According to AM05, Sc2RuZn4 (space group #129) has a near-Fermi-level density of states (DOS, window half-width ≈ 0.4 eV) of 0.292 states/eV per atom.